Calculated properties

crystal	system	theory	Wiberg bond order from Ru to the ligand's carbonyl O	lowest Ru–OH2 Wiberg bond index	WBI_max(Ru–OH₂)
aqueous [Ru(C5HF6O2)(H2O)4]²⁺	octahedral, doublet, ligand bound by 2 carbonyl O; ligand, in any protonation state: hexafluoroacetylacetonate	ωB97M-V/SMD//B3LYP-D4 with no outer waters	0.46	0.33	0.41